DFT results

Q: What does HSE06 give for SnGe3C8 (P3m1)?
A: The calculated band gap is 0.00 eV.